Simulation summary

Calculations on AgRbS in I4/mmm with HSE06 yield a computed band gap of 2.65 eV.

Calculations on AgNa₂Cl₃ in I4/mmm with r2SCAN+rVV10 yield a formation energy of -1.65 eV per atom.

Calculations on CsAlTiO4 in R-3m with r2SCAN+U yield a density of 3.23 g/cm³ and an energy above competing phases of 56 meV/atom.

Calculations on Be₂Cu₇Y₄Si₇ in P4mm with GGA-PBE yield a computed band gap of 0.00 eV.